Simulation summary

compound, symmetry, system, theory, remark, substitution energy E_sub [eV]
Sn2Fe, Fmmm, "point defect Pb_Fe, substitution level 1/12", PBEsol, doubtful, 2.56
AlGa3P4, I-42m, "point defect Se_P, substitution level 1/16", r²SCAN, -, 0.90
Bi2SrO4, C2/m, "point defect Ca_Sr, substitution level 1/4", HSE06+D3(BJ), doubtful: it includes the strain energy of another functional's geometry, 0.09
GaBNP, Pmc21, "point defect Si_B, substitution level 1/8", AM05, doubtful: it includes the strain energy of another functional's geometry, 0.40
Al2MgSe4, P-42m, "point defect Ga_Al, substitution level 1/8", optB88-vdW, doubtful: it includes the strain energy of another functional's geometry, 1.00
Ga2Pt3Mg2, R-3m, "point defect Al_Ga, substitution level 1/14", PBEsol, -, -0.64
AlGaCuHf, Pmmm, "point defect In_Ga, substitution level 1/8", r2SCAN+SOC, doubtful: it includes the strain energy of another functional's geometry, 0.77
In3Rh2La3, P31m, "point defect Hg_In, substitution level 1/9", BEEF-vdW, doubtful: it includes the strain energy of another functional's geometry, 0.18
Zn3Se2Te, P3m1, "P substituting for Se (site 1 of 2), 1 in 8", r²SCAN, -, 1.74
AlZnMg6, C2/m, "point defect Ga_Zn, substitution level 1/4", PET-MAD-S 1.6 (machine-learned potential), -, -0.12
S, P32, "point defect Pt_S (site 1 of 2), substitution level 1/27", r2SCAN+D3(BJ)+SOC, -, 0.93
Y2CuGa, P4/mmm, "Sn substituting for Ga, 1 in 8", PBEsol, -, -0.19